- hafnium titanate (P-4m2): DFT-PBE (remark: doubtful) mean electron effective mass 1.13 m_e